Computed values

transition state of the gas-phase protolysis Nb(N(CH3)2)5 + N2H4 → Nb(N(CH3)2)4(NH2NH) + HN(CH3)2, singlet path by ωB97X-D3(BJ) -> H-N distance (forming bond) 1.30 Å, BO_Mayer(H–N) of the forming bond 0.44